Computed values

the gas-phase dissociative electron attachment e⁻ + WO2(NMe2) → WO(NMe2) + O⁻ was studied in ωB97M-V//ωB97X-D3(BJ) (remark: not checked against measurements), where its thermochemical threshold energy at 0 K equals 5.98 eV.
Within r2SCAN-D4//ωB97X-D3(BJ), the gas-phase dissociative electron attachment e⁻ + TiMeCl → TiCl + CH3⁻ (remark: not checked against measurements) is found to have a thermochemical threshold energy at 0 K of 2.69 eV.